Computed values

## [Si(C2H3NO2)(OH)3]⁻(aq), trigonal bipyramidal, singlet, ligand bound by 1 O on N and 1 carbonyl O; ligand, in any protonation state: acetohydroxamate
B3LYP-D4/C-PCM with 12 explicit outer waters results
mean bond length from Si to the ligand's O on N: 1.720 Å
mean bond length from Si to the ligand's carbonyl O: 1.841 Å
average Si–OH bond length: 1.694 Å
number of hydrogen bonds accepted from the solute by outer-shell water molecules: 2
number of hydrogen bonds donated to the solute by outer-shell water molecules: 7